Compound & Space group & System & Method & Result \\
\hline
GaAl$_7$As$_8$ & C2/m, monoclinic & -2.25% uniaxial strain along [100], other dimensions held & PBEsol & mean nearest-neighbour (NN) spacing 2.603 Å; shortest center-to-vertex distance in the Al coordination polyhedron 2.593 Å; longest Al bond length in the first coordination shell 2.928 Å \\
FeBr2 & - & sheet, +2% biaxial strain in its plane & PBEsol & mean nearest-neighbour (NN) spacing 2.588 Å; thickness t measured between outermost atomic centres 2.930 Å; shortest center-to-vertex distance in the Fe coordination polyhedron 2.588 Å; longest Fe bond length in the first coordination shell 2.588 Å \\
stannite CZTS & - & +1.6% uniaxial strain along [001], other dimensions held & r2SCAN & mean nearest-neighbour (NN) spacing 2.334 Å; shortest center-to-vertex distance in the S coordination polyhedron 2.310 Å; longest S bond length in the first coordination shell 2.447 Å \\
Pb2BiTaO6 & Amm2 & +3.38% shear strain between [001] and [100] & r2SCAN & mean nearest-neighbour (NN) spacing 2.067 Å; shortest center-to-vertex distance in the Bi coordination polyhedron 2.262 Å; longest Bi bond length in the first coordination shell 2.407 Å \\
ZrAs2 & Pnma & +6.75% shear strain between [100] and [010] & r2SCAN & mean nearest-neighbour (NN) spacing 2.653 Å; shortest center-to-vertex distance in the Zr coordination polyhedron 2.732 Å; longest Zr bond length in the first coordination shell 2.980 Å \\
Fe2P-type Pt$_2$Ge & - & +2.25% uniaxial strain along [1-100], other dimensions held & PBEsol & mean nearest-neighbour (NN) spacing 2.488 Å; shortest center-to-vertex distance in the Pt coordination polyhedron 2.438 Å; longest Pt bond length in the first coordination shell 2.897 Å \\
InFeO$_3$ & R$\bar{3}$c, rhombohedral & on the lattice of InAlO3 & PBEsol & mean nearest-neighbour (NN) spacing 1.944 Å; average of the 6 shortest interatomic distances from the Fe site 1.913 Å \\
IrCo$_3$ & Pm$\bar{3}$m, cubic & on the lattice of TiCo3 & PBEsol & mean nearest-neighbour (NN) spacing 2.514 Å; average of the 12 shortest interatomic distances from the Ir site 2.514 Å \\
Al2PBi & R-3m & +2.4% biaxial strain in the (0001) plane, other dimensions held & PBEsol & mean nearest-neighbour (NN) spacing 2.685 Å; shortest center-to-vertex distance in the Bi coordination polyhedron 3.045 Å; longest Bi bond length in the first coordination shell 3.045 Å \\
PbSiCl$_6$ & P312, trigonal & +1.5% shear strain between [11-20] and [0001] & PBE+D3(BJ) & mean nearest-neighbour (NN) spacing 2.319 Å; shortest center-to-vertex distance in the Pb coordination polyhedron 2.883 Å; longest Pb bond length in the first coordination shell 2.887 Å \\
Hf2ZrSiO8 & Amm2 & on the lattice of Hf2ZrTiO8 & PBE & mean nearest-neighbour (NN) spacing 1.955 Å; average of the 4 shortest interatomic distances from the Si site 1.854 Å \\
Fe$_3$CoMnNi & P4mm, tetragonal & +2.4% shear strain between [001] and [110] & LDA & mean nearest-neighbour (NN) spacing 2.376 Å; shortest center-to-vertex distance in the Ni coordination polyhedron 2.398 Å; longest Ni bond length in the first coordination shell 2.486 Å \\